DFT results

Calculations on the (10-11) surface of LaY4Al2 (R-3m) (13.5 Å film) with HSE12s (remark: doubtful: it includes the strain energy of another functional's geometry) yield a surface formation energy of 1.01 J m-2.
With r²SCAN+SOC, we obtain for Al3Ir2PdZr3(10-10) surface (P-62m, no. 189) (d_slab = 12.3 Å) (remark: doubtful: it includes the strain energy of another functional's geometry) a surface formation energy of 2.27 J m-2.
Calculations on ordered ScTe0.5S0.5(11-20) surface (P6_3/mmc, no. 194) (d_slab = 9.5 Å) with r2SCAN meta-GGA yield a surface formation energy of 0.95 J m-2.
With DFT-LDA, we obtain for AlPo2Tl(101) surface (I4/mcm, no. 140) (d_slab = 8.1 Å) a surface formation energy of 0.51 J m-2.
Calculations on InMgNi(010) surface (Pnma, no. 62) (d_slab = 8.6 Å) with HSE03 (remark: doubtful: it includes the strain energy of another functional's geometry) yield a surface formation energy of 0.99 J m-2.
Calculations on Au2BiSn(100) surface (Pmmn, no. 59) (d_slab = 8.8 Å) with r2SCAN meta-GGA yield a surface formation energy of 0.63 J m-2.
With DFT-LDA, we obtain for the (001) surface of BaRh4Sn6 (I-42m) (14.4 Å film) (remark: doubtful: it includes the strain energy of another functional's geometry) a surface formation energy of 1.17 J m-2.
With SevenNet-0 (machine-learned potential), we obtain for the (001) surface of Sr2Pb (Pnma) (15.1 Å film) a surface formation energy of 0.42 J m-2.
Calculations on CuRu6Ta5(001) surface (Immm, no. 71) (d_slab = 19.7 Å) with PET-OMat-S (machine-learned potential) yield a surface formation energy of 2.31 J m-2.
With DFT (PBEsol), we obtain for ClCsO2(100) surface (Cmcm, no. 63) (d_slab = 16.2 Å) a surface formation energy of 0.19 J m-2.
With HISS, we obtain for the (001) surface of TaPt2Pd (Pmmn) (14.5 Å film) (remark: doubtful: it includes the strain energy of another functional's geometry) a surface formation energy of 2.07 J m-2.
Calculations on ordered Ga0.5Al0.5Cl2(001) surface (P2_1/c, no. 14) (d_slab = 14.1 Å) with DFT (PBEsol) yield a surface formation energy of 0.03 J m-2.
With DFT-LDA, we obtain for Br6InSnY(11-20) surface (P312, no. 149) (d_slab = 14.8 Å) (remark: doubtful: it includes the strain energy of another functional's geometry) a surface formation energy of 0.31 J m-2.
With GAM, we obtain for AgGaSc(11-20) surface (P6_3/mmc, no. 194) (d_slab = 4.4 Å) (remark: doubtful: it includes the strain energy of another functional's geometry) a surface formation energy of 0.99 J m-2.
With HSE06 hybrid DFT, we obtain for Ag5In2Sn2(010) surface (P-1, no. 2) (d_slab = 10.2 Å) (remark: doubtful: it includes the strain energy of another functional's geometry) a surface formation energy of 0.50 J m-2.
With r²SCAN+D3(BJ), we obtain for the (001) surface of YRe4Si2 (P42/mnm) (10.3 Å film) (remark: doubtful: it includes the strain energy of another functional's geometry) a surface formation energy of 3.30 J m-2.
With DFT (PBEsol), we obtain for Pd8SbZn2(110) surface (C2/m, no. 12) (d_slab = 11.6 Å) a surface formation energy of 1.71 J m-2.
Calculations on Ag2Au3Sn2(001) surface (C2/m, no. 12) (d_slab = 12.7 Å) with DFT (PBEsol) yield a surface formation energy of 0.83 J m-2.
With r²SCAN+SOC, we obtain for Ba5MgSr4(101) surface (P4/mmm, no. 123) (d_slab = 17.2 Å) (remark: doubtful: it includes the strain energy of another functional's geometry) a surface formation energy of 0.44 J m-2.
Calculations on NNd(110) surface (Fm-3m, no. 225) (d_slab = 8.8 Å) with PET-OMat-S (machine-learned potential) yield a surface formation energy of 1.68 J m-2.
Calculations on ordered Hg0.8Zn0.2Se0.4Te0.6(100) surface (Imm2, no. 44) (d_slab = 8.9 Å) with DFT (PBEsol) yield a surface formation energy of 0.18 J m-2.
With DFT (PBEsol), we obtain for C6Nb5Ti(010) surface (C2/m, no. 12) (d_slab = 9.4 Å) a surface formation energy of 3.50 J m-2.
With MACE-MPA-0+D3(BJ) (machine-learned potential), we obtain for CsO2Tl(11-20) surface (R-3m, no. 166) (d_slab = 5.3 Å) a surface formation energy of 0.44 J m-2.
Calculations on BiIn3Te4(100) surface (I4/mmm, no. 139) (d_slab = 12.5 Å) with PET-MAD-S 1.6 (machine-learned potential) yield a surface formation energy of 0.21 J m-2.
With WC, we obtain for Al5PtRh4(110) surface (P4/mmm, no. 123) (d_slab = 6.2 Å) (remark: doubtful: it includes the strain energy of another functional's geometry) a surface formation energy of 2.05 J m-2.
Calculations on MnPd4(110) surface (I4/m, no. 87) (d_slab = 12.9 Å) with DFT (PBEsol) (remark: not the ground state) yield a surface formation energy of 2.06 J m-2.
With HSE06 hybrid DFT, we obtain for Co3Fe(10-10) surface (P-3m1, no. 164) (d_slab = 4.2 Å) (remark: doubtful: it includes the strain energy of another functional's geometry) a surface formation energy of 1.58 J m-2.
With HSE06 hybrid DFT, we obtain for NbW(001) surface (P4/nmm, no. 129) (d_slab = 12.9 Å) (remark: doubtful: it includes the strain energy of another functional's geometry) a surface formation energy of 3.15 J m-2.
With vdW-DF-C09, we obtain for TiZn3(0001) surface (P6_3/mmc, no. 194) (d_slab = 6.4 Å) a surface formation energy of 2.08 J m-2.
With HSE06 hybrid DFT, we obtain for the (10-11) surface of Ba2CuZn (P63/mmc) (11.2 Å film) (remark: doubtful: it includes the strain energy of another functional's geometry) a surface formation energy of 0.54 J m-2.
Calculations on NiYZn3(010) surface (P2_1/m, no. 11) (d_slab = 4.0 Å) with PET-OMat-S (machine-learned potential) yield a surface formation energy of 1.08 J m-2.
With MS-PBEl, we obtain for Au5Hf(010) surface (Cmmm, no. 65) (d_slab = 6.0 Å) (remark: doubtful: it includes the strain energy of another functional's geometry) a surface formation energy of 0.99 J m-2.